Simulation summary

[HSE06+D3(BJ)] rhombohedral ZIS (space group R3m): calculated smallest direct gap = 1.181 eV [expt.: band gap 2.86 eV (300 K, direct, allowed, optical)]
[DSH] CdK2S4Sn (space group I-42m): calculated smallest direct gap = 4.062 eV
[DD-PBE0] H4PtRb2 (space group I4/mmm): calculated smallest direct gap = 5.234 eV
[HSE06] Rb3Cl2Br (space group P-3m1): calculated smallest direct gap = 5.616 eV
[r²SCAN] GaO3Y (space group R-3c): calculated smallest direct gap = 4.942 eV
[HSE06] As6GaIn5 (space group P-4m2), on the lattice of In5GaP6: calculated smallest direct gap = 1.131 eV
[HSE06] ordered LiBa0.5Sr0.5P (space group P-3m1): calculated smallest direct gap = 1.854 eV
[HSE06+D3(BJ)] copper aluminum diselenide (CuAlSe2) (space group P42/m): calculated smallest direct gap = 3.961 eV [expt.: CuAlSe2 (I-42d): band gap 2.67 eV (direct)]
[HSE06] ordered AuIn0.5Ga0.5S2 (space group I-4): calculated smallest direct gap = 0.676 eV, hole mass (harmonic mean over directions) = 0.282 m_e
[HSE06] ClLuO4Sb2 (space group P4/mmm), +0.8% biaxial strain in the (100) plane: calculated smallest direct gap = 2.487 eV
[BLYP] IrSiTa (space group F-43m), -2.25% biaxial strain in the (001) plane, other dimensions held: calculated smallest direct gap = 1.225 eV
[TPSSh] MgTe6Zn5 (space group P3m1): calculated smallest direct gap = 2.105 eV
[OFR2] vacancy-ordered double perovskite cesium tellurium bromide: calculated smallest direct gap = 2.238 eV
[DD-RSH-CAM] FH2K2Na (space group Cm), +2.4% biaxial strain in the (001) plane, other dimensions held: calculated smallest direct gap = 6.654 eV
[HSE06] CaGeLi2S2Se2 (space group Fmm2): calculated smallest direct gap = 2.655 eV
[GW (G₀W₀@r2SCAN)] CuKLi4O2Se (space group P4/mmm): calculated smallest direct gap = 3.893 eV
[LDA] Li3O4Re (space group I-42m), at 10 GPa: calculated smallest direct gap = 0.270 eV
[HSE06] Cl6Cs2InLi (space group Fm-3m), at 1 GPa: calculated smallest direct gap = 4.399 eV
[r2SCAN+rVV10] CrLu2O6 (space group I-42m), on the lattice of Lu2MoO6: calculated smallest direct gap = 2.657 eV
[HSE06] rutile tin dioxide, +1.6% uniaxial strain along [110]: calculated smallest direct gap = 2.833 eV, energy relative to the unstrained cell = 3.372 meV/atom, uniaxial stress, positive in tension = 5.541 GPa [expt.: unstrained SnO2 (P42/mnm): band gap 3.5 eV (approximate)]
[LDA] LaNaSe2 (space group R-3m): calculated smallest direct gap = 2.538 eV
[r2SCANh] Ba4SeTe3 (space group Pmmm), -2.4% biaxial strain in the (001) plane, other dimensions held: calculated smallest direct gap = 2.358 eV
[LC-ωPBE] RbBa2SbO (space group P4/mmm): calculated smallest direct gap = 4.888 eV
[DD-r2SCANH] boron monoselenide (BSe) (space group P-3m1): calculated smallest direct gap = 4.158 eV